When Pd₂Si (#189) (Fe₂P-type, (0001)[-12-10] shear, other stress components relaxed) is calculated with r2SCAN, the separation of the palladium–silicon neighbours most extended by the load when sheared to 0% strain is 2.651 angstrom, the separation of the palladium–silicon neighbours most extended by the load when sheared to 1.4% strain is 2.663 angstrom, the separation of the palladium–silicon neighbours most extended by the load when sheared to 3.5% strain is 2.685 angstrom, the separation of the palladium–silicon neighbours most extended by the load when sheared to 7% strain is 2.781 angstrom, the separation of the palladium–silicon neighbours most extended by the load when sheared to 10.5% strain is 2.957 angstrom and the separation of the palladium–silicon neighbours most extended by the load when sheared to 12.2% strain is 3.033 angstrom.